{"compound": "5-layer stack of WS2 in AbA CaC BcB CbC BaB stacking", "system": "site letters run upward through the stack, cations lowercase and anions uppercase", "method": "optB86b-vdW", "remark": "not checked against measurements", "ΔV (electrostatic potential averaged over atomic sites, layer 2 − layer 1, counted from the bottom) [mV]": 64.4, "ΔV (electrostatic potential averaged over atomic sites, layer 3 − layer 2, counted from the bottom) [mV]": 57.2, "ΔV (electrostatic potential averaged over atomic sites, layer 4 − layer 3, counted from the bottom) [mV]": -0.1, "ΔV (electrostatic potential averaged over atomic sites, layer 5 − layer 4, counted from the bottom) [mV]": -63.8}
{"compound": "CaNi2P2", "space_group": "I4/mmm", "method": "PBEsol", "remark": "not checked against measurements", "λep": 0.250, "transport e-ph coupling strength in the a direction, λtr,a": 0.307, "λtr along the c axis": 0.224, "logarithmically averaged phonon energy ħω_log [meV]": 22.9}
{"compound": "3-atom gold nucleus on the clean monoclinic HfO2(-111) surface", "system": "lowest total energy among the structures sampled, no cluster-surface reaction", "method": "r²SCAN+rVV10", "remark": "this method missed its lab check", "Eb = [n E_adatom/slab − E_cluster/slab − (n − 1) E_slab]/n [eV]": 0.90, "energy required to detach a single atom from the cluster onto the bare surface as an isolated adatom [eV]": 0.60, "energy per atom above the bulk-metal reference [eV]": 1.43, "binding energy per atom relative to free atoms (positive = bound) [eV]": 2.39}
{"compound": "β-Si3N4", "space_group": "P63/m", "system": "complex of a N-site vacancy and a Si-on-N antisite (VN–SiN), charge -3, spin 1/2, on the N site with 3 Si at a mean 1.74 Å and the N site with 3 Si at a mean 1.74 Å, about C1 symmetry, nucleus: Si with 2 N at 1.79 to 1.83 Å and 2 Si at 2.18 to 2.34 Å, 2.34 Å from the atom with the most spin", "method": "r²SCAN on HSE06 geometries", "Voronoi spin population of the atom [electrons]": 0.184}
{"compound": "2H-MoSe2", "system": "substitutional Cr impurity at the Mo site (CrMo)", "method": "r²SCAN+rVV10", "minimum Cr–Se interatomic distance in charge state -1 [Å]": 2.45, "off-center displacement of Cr (charge state -1) [Å]": 0.02}
{"compound": "tetragonal (P42/nmc) HfO2 with Al on 6.25% of the cation sites and P on 6.25% of the cation sites", "system": "stress-free, one quasi-random Hf28Al2P2O64 cell", "method": "PBEsol", "remark": "the same calculation in r2SCAN+rVV10 missed its lab check; the tetragonal cell is distorted, and is tetragonal only on average", "average clamped static dielectric constant": 28.8, "lowest principal static κ at fixed strain": 20.1, "ε2^S (static, ε1^S ≤ ε2^S ≤ ε3^S, principal values)": 30.2, "highest principal component of the static clamped-strain permittivity": 36.1}
{"compound": "amorphous oxide with a metal composition of In:Ga:Zn = 3:2:1", "system": "Ga atom (bonded to 4 O; 2.84 Å from the defect) at an O vacancy holding two H (charge 0; as two H on metals; the missing O was bonded to 2 In and 1 Zn; nearest metals In at 2.0 Å, Zn at 2.3 Å, In at 2.4 Å, Ga at 2.8 Å and Ga at 3.4 Å)", "method": "r2SCAN", "remark": "such values missed their lab check; a learned potential made the glass", "C_Q (e²qQ/h) of ⁷¹Ga [MHz]": -17.8, "quadrupole asymmetry parameter η": 0.34}
{"compound": "an isolated pair of neutral Nb and La atoms", "system": "lowest electronic state found, relative to the separate atoms", "method": "scalar-relativistic PBE0", "remark": "not checked against measurements", "pair interaction energy at an interatomic distance of 0.8 Å [eV]": 632.3, "pair interaction energy at an interatomic distance of 0.9 Å [eV]": 400.6, "pair interaction energy at an interatomic distance of 1 Å [eV]": 260.2, "pair interaction energy at an interatomic distance of 1.1 Å [eV]": 168.2, "pair interaction energy at an interatomic distance of 1.2 Å [eV]": 109.7, "pair interaction energy at an interatomic distance of 1.3 Å [eV]": 70.70}
{"compound": "amorphous SiO2 with 4.1 OH per nm²", "system": "tetrakis(dimethylamido)hafnium adsorbed on a full inhibitor layer of benzotriazole (bound by benzotriazole + OH* → C6H4N3* + H2O; 2.1 per nm²), less one molecule per cell,, 1.45 nm² cell", "method": "transition-state theory on rev-vdW-DF2//r²SCAN+rVV10", "remark": "not checked against measurements; one patch of a glass that a learned potential made; the reference layer relaxed to a lower form; the slab has a lower form; with estimated vibrations", "log10 k_des (k_des in s⁻¹) for desorption of the intact molecule at 150 °C": 12.8}
{"compound": "AlAs", "space_group": "F-43m", "system": "C on Al's site at the antiphase boundary on (110), after sliding sideways from the ideal structure, charge +1", "method": "r2SCAN", "remark": "not checked against measurements; the reference site may not be converged", "segregation energy at the site closest to the fault plane (negative = bound) [eV]": -1.666}
{"compound": "[Cu(C2H4N4)(OH)](aq)", "system": "linear, singlet, ligand bound by 1 ring N, protonated at ring N; ligand, in any protonation state: 3-amino-1,2,4-triazole", "method": "ωB97M-V/SMD//B3LYP-D4 with no outer waters", "Cu charge in Knizia's intrinsic atomic orbital scheme [e]": 0.67, "intrinsic atomic orbital charge on the 3-amino-1,2,4-triazole ligand [e]": 0.15, "q_IAO(OH ligand) [e]": -0.82, "highest IAO charge on any H atom [e]": 0.378}
{"compound": "β-Sn STGB with boundary plane (332) and tilt axis [1-10]", "method": "RPBE", "remark": "not checked against measurements", "work of separation into two free surfaces [J/m²]": 0.53}